| Compound | Case | Method | Remark | ⁷¹Ga quadrupole coupling constant (C_Q) [MHz] | Quadrupolar asymmetry parameter ηQ |
|---|---|---|---|---|---|
| low-density amorphous structure of InGaZnO4 at 5.53 grams per cubic centimetre | Ga atom (bonded to 4 O; 3.98 Å from the defect) at an O vacancy holding one H (charge -1; as H on metal; the missing O was bonded to 3 In and 1 Ga; nearest metals Ga at 1.9 Å, In at 2.6 Å, In at 2.7 Å, In at 3.1 Å and Ga at 3.2 Å) | r2SCAN meta-GGA | such values missed their lab check; a learned potential made the glass; metals trap two of the electrons, and in HSE06 such forms are almost never as stable as charge +1; includes a lasting rearrangement of the glass; the sign means little, as η is near 1 | -21.1 | 0.99 |